DFT results

Task: estimate the r2SCAN result for Zr$_5$CN$_4$ (P6$_3$/mmc).
Answer: calculated density 7.08 g/cm³, formation energy with respect to competing phases 13 meV/atom, cohesive energy 7.30 eV atom⁻¹ and DOS at E$_F$ 0.22 per eV per atom

Q: What does r2SCAN give for Y₂Bi₁₂HfOsO₂₄ (R-3, No. 148)?
A: The calculated density is 8.41 g/cm³, the formation energy with respect to competing phases is 108 meV/atom and the cohesive energy is 4.63 eV atom⁻¹.

Q: What does r2SCAN+rVV10 give for Al$_7$RuWSi$_{15}$O$_{42}$(O$_2$)$_3$ (P1)?
A: The calculated density is 3.20 g/cm³ and the cohesive energy is 6.25 eV atom⁻¹.

Q: What does r2SCAN give for GaAl$_2$GeSiAs$_3$ (R3m)?
A: The calculated density is 4.15 g/cm³, the formation energy with respect to competing phases is 27 meV/atom and the cohesive energy is 3.80 eV atom⁻¹.

Q: What does r2SCAN give for β-NaFeO2-type zinc germanium nitride?
A: The calculated density is 6.07 g/cm³, the formation energy with respect to competing phases is -229 meV/atom and the cohesive energy is 4.07 eV atom⁻¹.

Task: estimate the r2SCAN+rVV10 result for Cs$_2$AgCl$_3$ (Pnma).
Answer: calculated density 3.95 g/cm³, formation energy with respect to competing phases 6 meV/atom and cohesive energy 3.21 eV atom⁻¹

Q: What does r2SCAN+rVV10 give for NdY3S6 (P21/m)?
A: The calculated density is 4.58 g/cm³ and the formation energy with respect to competing phases is 5 meV/atom.

Q: What does r2SCAN+rVV10 give for Sn$_3$(SO$_4$)$_2$(SeO$_4$)$_4$ (P$\bar{1}$)?
A: The calculated density is 4.18 g/cm³, the formation energy with respect to competing phases is 37 meV/atom and the cohesive energy is 4.02 eV atom⁻¹.

Q: What does r2SCAN give for Hf$_3$GaC$_2$ (P$\bar{3}$m1)?
A: The calculated density is 11.65 g/cm³, the formation energy with respect to competing phases is 15 meV/atom, the cohesive energy is 7.13 eV atom⁻¹ and the DOS at E$_F$ is 0.20 per eV per atom.

Q: What does r2SCAN give for Ti$_2$Sb$_2$O (P4/mmm)?
A: The calculated density is 5.32 g/cm³, the cohesive energy is 4.73 eV atom⁻¹ and the DOS at E$_F$ is 0.314 per eV per atom.

Q: What does r2SCAN give for La$_2$NdO$_4$ (P3m1)?
A: The calculated density is 5.73 g/cm³.

Task: estimate the r2SCAN result for orthorhombic MnP (Pnma).
Answer: calculated density 5.78 g/cm³, formation energy with respect to competing phases -44 meV/atom, cohesive energy 3.87 eV atom⁻¹ and DOS at E$_F$ 0.47 per eV per atom
As measured, MnP (Pnma) has a density of 5.706 g/cm³ (X-ray).

Task: estimate the r2SCAN+rVV10 result for Li$_3$TlF$_6$ (P2$_1$/c).
Answer: calculated density 5.23 g/cm³, formation energy with respect to competing phases 67 meV/atom and cohesive energy 3.95 eV atom⁻¹

Q: What does r2SCAN+rVV10 give for thallium tantalum selenide (I$\bar{4}$3m)?
A: The calculated density is 7.53 g/cm³, the formation energy with respect to competing phases is -45 meV/atom and the cohesive energy is 3.93 eV atom⁻¹.

Task: estimate the r2SCAN result for Ni$_6$SnSb (P$\bar{6}$m2).
Answer: calculated density 9.81 g/cm³, formation energy with respect to competing phases 22 meV/atom, cohesive energy 4.32 eV atom⁻¹ and DOS at E$_F$ 0.56 per eV per atom

Q: What does r2SCAN give for W$_8$TcSi (P4/nmm)?
A: The calculated density is 17.24 g/cm³, the formation energy with respect to competing phases is 23 meV/atom, the cohesive energy is 7.55 eV atom⁻¹ and the DOS at E$_F$ is 0.43 per eV per atom.

Task: estimate the r2SCAN+rVV10 result for ZnBe$_4$Se$_5$ (C2).
Answer: calculated density 4.57 g/cm³, formation energy with respect to competing phases 13 meV/atom and cohesive energy 3.98 eV atom⁻¹

Q: What does r2SCAN+rVV10 give for Mg$_{20}$Sb$_{13}$ (P$\bar{1}$)?
A: The calculated density is 3.72 g/cm³, the formation energy with respect to competing phases is 68 meV/atom and the cohesive energy is 2.62 eV atom⁻¹.

Q: What does r2SCAN+rVV10 give for W$_4$SiTe$_8$ (F$\bar{4}$3m)?
A: The calculated density is 9.26 g/cm³, the formation energy with respect to competing phases is 118 meV/atom, the cohesive energy is 4.51 eV atom⁻¹ and the DOS at E$_F$ is 0.22 per eV per atom.

Q: What does r2SCAN+rVV10 give for Y$_2$ZnSe$_4$ spinel?
A: The calculated density is 4.99 g/cm³, the formation energy with respect to competing phases is 47 meV/atom and the cohesive energy is 4.77 eV atom⁻¹.

Q: What does r2SCAN+rVV10 give for α-molybdenum(VI) oxide?
A: The calculated density is 5.01 g/cm³, the formation energy with respect to competing phases is 48 meV/atom and the cohesive energy is 5.68 eV atom⁻¹.
Measurements on it find a density of 4.696 g/cm³ (299 K) and a cohesive energy of 5.5367 eV per atom (rhombic, 0 K).

Task: estimate the r2SCAN result for Ti$_2$PbB (Cmcm).
Answer: calculated density 7.65 g/cm³, formation energy with respect to competing phases 139 meV/atom, cohesive energy 4.97 eV atom⁻¹ and DOS at E$_F$ 0.61 per eV per atom

Task: estimate the r2SCAN result for Mn$_2$FeRh$_4$Sb (P4/mmm).
Answer: calculated density 9.97 g/cm³, formation energy with respect to competing phases 38 meV/atom, cohesive energy 4.85 eV atom⁻¹ and DOS at E$_F$ 0.41 per eV per atom

Q: What does r2SCAN give for PtHf8As4Te8 (R-3m)?
A: The calculated density is 9.44 g/cm³, the formation energy with respect to competing phases is 94 meV/atom, the cohesive energy is 5.06 eV atom⁻¹ and the DOS at E$_F$ is 0.36 per eV per atom.